DFT results

Q: What does r²SCAN+rVV10 give for the band of the rock of CH3 bonded to Si (mixed with the bend of OH bonded to Si; antisymmetric Si-C stretch of CH3 bonded to Si; the highest in wavenumber of 3 such; 14 modes per cell) on (101) face of α-cristobalite SiO2 bearing 2.4 –OSi(CH3)3 and 2.4 –OH groups per square nanometer (1.6 nm² cell) (remark: such values missed their lab check in r2SCAN+rVV10; one of several forms of this termination)?
A: The lowest harmonic frequency in the band is 841 cm^-1, the maximum harmonic wavenumber among the band's modes is 882 cm^-1, the harmonic vibrational wavenumber for light polarised along the surface normal is 875 cm^-1 and the harmonic wavenumber for an electric field parallel to the surface is 856 cm^-1.

Q: What does r²SCAN+rVV10 give for the band of the bend of SiH bonded to three Si (4 modes per cell) at the reacting site after the step O-H* + MoO2Cl2 → O-MoO2Cl* + HCl on Si(100)-(2×1), with one OH and one H on each dimer, and every OH on the same side of the row (1.2 nm² cell) (remark: the product may have lower forms)?
A: The lowest harmonic frequency in the band is 604 cm^-1 and the maximum harmonic wavenumber among the band's modes is 642 cm^-1.